Calculated properties

According to PBEsol, Hf2TiSiO8 (No. 35) (remark: without LO-TO splitting) has an ω_max(Γ) of 824 cm⁻¹.
According to PBEsol, BiSbGeO5 (No. 8) ([001] axis strained by +2.4%, remaining dimensions unchanged) (remark: without LO-TO splitting) has an ω_max(Γ) of 839 cm⁻¹.